Simulation summary

formula; space group; case; method; result
tetragonal PbCdSe₂; P4/mmm, no. 123; -; WC; "average DOS within approximately ±0.2 eV of the Fermi level 0.165 states/eV per atom; mean magnitude of the group velocity on the Fermi surface 6.618 10⁵ m/s"
monoclinic PdNi₃GeSi₃; Pm, no. 6; -2.25% (100) biaxial strain; PBEsol; "average DOS within approximately ±0.2 eV of the Fermi level 0.273 states/eV per atom; strain energy per atom 10.40 meV per atom; mean in-plane stress σ∥ (positive = tensile) -5.048 GPa"
B2 NiAl; Pm-3m; -1% biaxial strain in the (110) plane; PBE; "average DOS within approximately ±0.2 eV of the Fermi level 0.421 states/eV per atom; mean magnitude of the group velocity on the Fermi surface 6.940 10⁵ m/s; strain energy per atom 2.657 meV per atom; mean in-plane stress σ∥ (positive = tensile) -3.403 GPa"
tetragonal Nb₄N₅; I4/m, no. 87; -; PBE; average DOS within approximately ±0.2 eV of the Fermi level 0.215 states/eV per atom
hexagonal TaMoN₂; P6̄m2, no. 187; -; PW91; "average DOS within approximately ±0.2 eV of the Fermi level 0.465 states/eV per atom; mean magnitude of the group velocity on the Fermi surface 4.682 10⁵ m/s"
orthorhombic PtSi; Pnma; +1% biaxial strain in the (001) plane; PBE; "average DOS within approximately ±0.2 eV of the Fermi level 0.241 states/eV per atom; strain energy per atom 2.384 meV per atom; mean in-plane stress σ∥ (positive = tensile) 2.496 GPa"
Ti2Sn2S7Se; -; sheet, +3.2% uniaxial strain along a shortest lattice vector, other dimensions held; PBEsol; "average DOS within approximately ±0.2 eV of the Fermi level 0.152 states/eV per atom; σ2D (uniaxial, tensile positive) 1.986 N/m"
face-centered cubic Pt; -; under an applied pressure of 10 GPa; AM05; "average DOS within approximately ±0.2 eV of the Fermi level 1.684 states/eV per atom; mean magnitude of the group velocity on the Fermi surface 4.566 10⁵ m/s"